{"formula": "a-WO3 surface (4.1 OH nm⁻²) representing the native oxide of tungsten", "case": "reaction HfCp2Cl2 → Hf(C5H5)2Cl* + Cl* (HfCp2Cl2 = dichlorobis(cyclopentadienyl)hafnium), 1.46 nm² surface unit cell, gas-phase pressure of 10 Pa", "xc": "transition-state theory on HSE06-D3(BJ)//r2SCAN+rVV10", "remark": "r2SCAN+rVV10 missed its lab check on sticking probabilities; a lower path may exist; one patch of a glass that a learned potential made; the product can fall back, so it assumes a further step that takes 1 s; with estimated vibrations", "log10 of the net turnover frequency in s⁻¹ at 150 °C, neglecting competing reactions": -2.5, "log10 of the net turnover frequency in s⁻¹ at 250 °C, neglecting competing reactions": -4.8, "log10 of the net turnover frequency in s⁻¹ at 350 °C, neglecting competing reactions": -6.5, "log10 of the net turnover frequency in s⁻¹ at 450 °C, neglecting competing reactions": -7.7}
{"formula": "clean RuAl(110) slab", "case": "intact adsorbed pyrrole, 1.00 nm⁻² coverage", "xc": "r2SCAN on r2SCAN+rVV10 geometries", "work function with the adsorbate present [eV]": 3.77}
{"formula": "splitting of chemisorbed SiH2OH into adsorbed SiHOH and a hydrogen adatom on Si-terminated WSi2(112) with the tetragonal structure", "xc": "r2SCAN+rVV10//rev-vdW-DF2", "remark": "the same calculation in rev-vdW-DF2 missed its lab check", "activation energy from the adsorbed reactant [eV]": 0.85}
{"formula": "Ti", "sg": "#194", "case": "under [0001] uniaxial tensile stress", "xc": "r²SCAN", "remark": "in r2SCAN the structure is unstable, or nearly so, even before it's strained", "lateral strain in the [2-1-10] direction at 15% elongation [%]": -4.0, "lateral strain in the [2-1-10] direction at 17.5% elongation [%]": -4.8, "lateral strain in the [2-1-10] direction at 20% elongation [%]": -5.5, "lateral strain in the [2-1-10] direction at 22.5% elongation [%]": -6.1, "lateral strain in the [2-1-10] direction at 25% elongation [%]": -6.5, "lateral strain in the [2-1-10] direction at 27.5% elongation [%]": -6.9}
{"formula": "methylated amorphous SiO2 (a model of SiOCH), with 2.8 Si-CH3 and 1.4 OH per nm²", "case": "reaction MoF6 → MoF5* + F* (opening one of the surface's Si-O bonds), 1.45 nm² cell", "xc": "optB88-vdW//r2SCAN+rVV10", "remark": "r2SCAN+rVV10 missed its lab check on barriers; one patch of a glass that a learned potential made; the slab may have a lower form", "energy barrier with respect to the adsorbed state [eV]": 1.05, "saddle-point energy relative to the isolated reactants [eV]": 0.42}
{"formula": "reaction [PbF(H2O)3]⁺ + F⁻ ⇌ [PbF2(H2O)] + 2 H2O in aqueous solution", "xc": "ωB97M-V/SMD//B3LYP-D4 with no outer waters", "remark": "this method missed its lab check; the method's mean absolute error on like measurements is 8.1 log units", "base-10 logarithm of the binding constant K at 25 °C": 14.5, "standard-state reaction Gibbs free energy (25 °C) [kJ mol⁻¹]": -82.9}
{"formula": "monoclinic HfO2, space group P21/c, doped with lanthanum (12.5% of cation sites) and containing 3.12% compensating oxygen vacancies", "case": "fully relaxed, single Hf28La4O62 SQS", "xc": "HSE06 on r2SCAN+rVV10 geometries", "remark": "not checked against measurements", "total energy difference with respect to the polar Pca2_1 polymorph [meV per formula unit]": -29.4}
{"formula": "polar orthorhombic (Pca21) ZrO2 with Dy on 6.25% of the cation sites and compensating vacancies on 1.56% of the O sites", "case": "stress-free, one quasi-random Zr30Dy2O63 cell", "xc": "PBEsol", "remark": "not checked against measurements", "cell length a [Å]": 5.268, "cell parameter b [Å]": 5.067, "c [Å]": 5.100}
{"formula": "LiNbO3", "sg": "#161", "case": "LiNbO3-type phase, stretched in the [10-11] direction under uniaxial stress conditions", "xc": "r²SCAN", "remark": "the structure may change to another form before the highest stress; past the first instability in r2SCAN", "lateral strain in the [-12-10] direction at 10% elongation [%]": -0.9, "lateral strain in the [-12-10] direction at 11.2% elongation [%]": -1.0, "lateral strain in the [-12-10] direction at 12.5% elongation [%]": -1.0, "lateral strain in the [-12-10] direction at 15% elongation [%]": -1.1, "lateral strain in the [-12-10] direction at 17.5% elongation [%]": -1.1, "lateral strain in the [-12-10] direction at 20% elongation [%]": -1.0}
{"formula": "adsorbate-free Rh(111)", "case": "Cl atom (in Cl2Si; bonded to Si; one of 2 alike) of reacted Si2Cl6 (split into 2 × Cl2Si (on Rh) and 2 × Cl (on Rh)), 1.01 nm⁻² coverage", "xc": "RPBE ΔSCF on r2SCAN+rVV10 geometries", "remark": "its lab check passed, but had no case like this; other products may be lower", "BE(Cl 2p3/2) relative to the Fermi edge with single-line experimental calibration [eV]": 198.90}
{"formula": "gas-phase conversion of Al(CH3)2Cl to Al(SiHCl2)(CH3)2 via silylation by SiH2Cl2 with release of HCl", "xc": "ωB97X-D3(BJ)", "entropy of the singlet transition state relative to the separated reactants at 298 K and 1 bar [J/(mol K)]": -161.6, "ZPE contribution to ΔH‡ relative to the separated reactants on the singlet surface [kJ mol⁻¹]": -4.7}
{"formula": "hydrogen-free silicon oxycarbide glass with 9 atomic percent carbon (simulated as Si42C10O64)", "case": "one Ar atom, site of lowest insertion energy in one supercell, nearest atom of the unperturbed glass 3.41 Å from its center, tightest contact Ar–O 3.42 Å", "xc": "r2SCAN on r2SCAN+rVV10 geometries", "remark": "not checked against measurements; the glass is a bond-switching model", "E_sol (vs. free gas, < 0 if bound) [eV]": -0.08}